DFT results

Crystal, Space group, Case, Functional, Remark, Result
rhombohedral TiKS₂(112̄0), "R3̄m, No. 166", 3.7 Å thin film, DFT-PBEsol, doubtful: it includes the strain energy of another functional's geometry, surface energy 0.30 J/m²
rhombohedral In₂Ag₃, "R3̄m, No. 166", -, DFT-r2SCAN, -, density of states within about 0.4 eV of the Fermi level 0.263 states/eV per atom